{"compound": "BiTeO3I", "space_group": "P21/c", "system": "Pb substituting for Bi, 1 in 4", "method": "r2SCAN+D3(BJ)", "net spin moment of the cell [μB]": 1, "largest spin moment on one atom [μB]": 0.290}
{"compound": "monoclinic Na2GeSe3", "space_group": "P21/c, #14", "system": "point defect As_{Se} (site 2 of 3), site fraction 1/24", "method": "DFT-LDA", "net spin moment of the cell [μB]": 1, "largest spin moment on one atom [μB]": 0.634}
{"compound": "C15 TaCo2", "system": "point defect Mo_{Co}, site fraction 1/16", "method": "GGA-PBEsol", "remark": "doubtful: two programs disagree under PBEsol", "net spin moment of the cell [μB]": 0.377}
{"compound": "rhombohedral InGa6N7", "space_group": "R3, #146", "system": "point defect N_{i}^0, periodic cell with 28 atoms", "method": "r²SCAN", "net spin moment of the cell [μB]": 1, "largest spin moment on one atom [μB]": 0.309}